Calculated properties

cubic magnesium stannide, under an applied pressure of 1 GPa by LAK -> density of states within about 0.2 eV of the Fermi level 0.056 states/eV per atom
platinum dioxide (space group P4_2/mnm, tetragonal), fixed SnO2 cell by GGA-PBE -> density of states within about 0.2 eV of the Fermi level 0.664 states/eV per atom
Li5Sn2 (space group R-3m) by PW91 -> density of states within about 0.2 eV of the Fermi level 0.183 states/eV per atom
HfRuTi2N4 (space group P4mm, tetragonal), fixed HfZrTi2N4 cell by GGA-PBE -> density of states within about 0.2 eV of the Fermi level 0.592 states/eV per atom
rock-salt HfC (space group Fm-3m) by PBEsol+SOC -> density of states within about 0.2 eV of the Fermi level 0.134 states/eV per atom
Nb2TaC3 (space group P-3m1), on the lattice of Hf2TaC3 by GGA-PBEsol -> density of states within about 0.2 eV of the Fermi level 0.346 states/eV per atom, Drude plasma energy (mean over directions) 6.707 eV, Drude plasma energy (in the basal plane) 6.740 eV, Drude plasma energy (along c) 6.640 eV, resistivity times mean free path, ρλ (mean over directions) 8.308 10⁻¹⁶ Ω m², resistivity times mean free path, ρλ (in the basal plane) 8.237 10⁻¹⁶ Ω m²
WMoN (space group I-4m2, tetragonal) by r²SCAN -> density of states within about 0.2 eV of the Fermi level 0.603 states/eV per atom, Drude plasma energy (mean over directions) 5.287 eV, Drude plasma energy (in the basal plane) 5.610 eV, Drude plasma energy (along c) 4.573 eV, resistivity times mean free path, ρλ (mean over directions) 8.458 10⁻¹⁶ Ω m², resistivity times mean free path, ρλ (in the basal plane) 7.640 10⁻¹⁶ Ω m²
Pt2Mo-type VNi2 by GGA-PBEsol -> density of states within about 0.2 eV of the Fermi level 0.842 states/eV per atom, mean Fermi velocity 3.530 10⁵ m/s, shear modulus (Hill average) 99.00 GPa, Young's modulus (Hill average) 260.8 GPa, Poisson's ratio (Hill average) 0.317, longitudinal speed of sound in a polycrystal 6.598 km/s
MoAlN2 (space group P3m1, trigonal) by TPSS -> density of states within about 0.2 eV of the Fermi level 0.756 states/eV per atom, mean Fermi velocity 2.296 10⁵ m/s
yttrium diboride (space group I4/mmm, tetragonal), fixed YC2 cell by r²SCAN+rVV10 -> density of states within about 0.2 eV of the Fermi level 0.434 states/eV per atom, mean Fermi velocity 6.369 10⁵ m/s
IrAl3 (space group P6_3/mmc, hexagonal), (0001)-plane biaxial strain: -4.5%, cell clamped out of plane by r²SCAN -> density of states within about 0.2 eV of the Fermi level 0.198 states/eV per atom, energy relative to the unstrained cell 102.0 meV/atom, mean in-plane stress, positive in tension -26.64 GPa
AlB2-type tantalum diboride (space group P6/mmm, hexagonal) by LDA (VWN) -> density of states within about 0.2 eV of the Fermi level 0.319 states/eV per atom, mean Fermi velocity 8.983 10⁵ m/s
CsCl-type CaTl by WC -> density of states within about 0.2 eV of the Fermi level 0.474 states/eV per atom, mean Fermi velocity 9.309 10⁵ m/s
rock-salt titanium carbide, (001)-plane biaxial strain: +2.4%, cell clamped out of plane by rev-vdW-DF2 -> density of states within about 0.2 eV of the Fermi level 0.155 states/eV per atom, mean Fermi velocity 5.547 10⁵ m/s, Drude plasma energy (mean over directions) 3.451 eV, Drude plasma energy (in the basal plane) 3.473 eV, Drude plasma energy (along c) 3.407 eV, resistivity times mean free path, ρλ (mean over directions) 24.88 10⁻¹⁶ Ω m²
Si2N (space group P42/mnm) by r²SCAN+SOC -> density of states within about 0.2 eV of the Fermi level 0.241 states/eV per atom
fluorite-type PtGa2 (space group Fm-3m), -3% biaxial strain in the (110) plane by r²SCAN -> density of states within about 0.2 eV of the Fermi level 0.348 states/eV per atom, mean Fermi velocity 11.28 10⁵ m/s, mean in-plane stress, positive in tension -5.229 GPa
Mg2Ni3N (space group R-3m, rhombohedral) by GGA-PBEsol -> density of states within about 0.2 eV of the Fermi level 0.486 states/eV per atom, shear modulus (Hill average) 56.34 GPa, Young's modulus (Hill average) 149.5 GPa, elastic constant C11 248.2 GPa, elastic constant C12 107.1 GPa, elastic constant C13 85.36 GPa
γ-titanium aluminide by GGA-PBEsol -> density of states within about 0.2 eV of the Fermi level 0.907 states/eV per atom, mean Fermi velocity 3.679 10⁵ m/s, Drude plasma energy (mean over directions) 4.936 eV, Drude plasma energy (in the basal plane) 5.124 eV, Drude plasma energy (along c) 4.538 eV, resistivity times mean free path, ρλ (mean over directions) 8.616 10⁻¹⁶ Ω m²
AgCu2In (space group P-6m2) by GGA-PBEsol -> density of states within about 0.2 eV of the Fermi level 0.338 states/eV per atom, Drude plasma energy (mean over directions) 7.878 eV, Drude plasma energy (in the basal plane) 8.145 eV, Drude plasma energy (along c) 7.313 eV, resistivity times mean free path, ρλ (mean over directions) 9.055 10⁻¹⁶ Ω m², resistivity times mean free path, ρλ (in the basal plane) 8.535 10⁻¹⁶ Ω m²
YB6 (space group Pm-3m), at 2.5 GPa by AM05 -> density of states within about 0.2 eV of the Fermi level 0.119 states/eV per atom
MAX-phase Ti2CGe, +2% isotropic strain within the (0001) plane by r²SCAN -> density of states within about 0.2 eV of the Fermi level 0.408 states/eV per atom, energy relative to the unstrained cell 10.82 meV/atom, mean in-plane stress, positive in tension 6.326 GPa
CoTe (space group P63/mmc) by GGA-PBEsol -> density of states within about 0.2 eV of the Fermi level 0.790 states/eV per atom, mean Fermi velocity 3.733 10⁵ m/s, Drude plasma energy (mean over directions) 4.873 eV, Drude plasma energy (along c) 5.075 eV, resistivity times mean free path, ρλ (mean over directions) 9.839 10⁻¹⁶ Ω m², resistivity times mean free path, ρλ (in the basal plane) 10.20 10⁻¹⁶ Ω m²
fcc calcium (space group Fm-3m, cubic), under an applied pressure of 0.5 GPa by optB88-vdW -> density of states within about 0.2 eV of the Fermi level 1.203 states/eV per atom, mean Fermi velocity 3.212 10⁵ m/s, Drude plasma energy (mean over directions) 3.642 eV, resistivity times mean free path, ρλ (mean over directions) 12.38 10⁻¹⁶ Ω m²
rock-salt yttrium monosulfide (space group Fm-3m, cubic), +2% [110] uniaxial strain by GGA-PBEsol -> density of states within about 0.2 eV of the Fermi level 0.434 states/eV per atom, mean Fermi velocity 8.942 10⁵ m/s, Drude plasma energy (mean over directions) 6.904 eV, resistivity times mean free path, ρλ (mean over directions) 9.908 10⁻¹⁶ Ω m², energy relative to the unstrained cell 1.703 meV/atom, uniaxial stress, positive in tension 1.548 GPa